First-principles data

According to HSE, CaPtSn2Si in I4mm has a calculated band gap of 0.0 eV.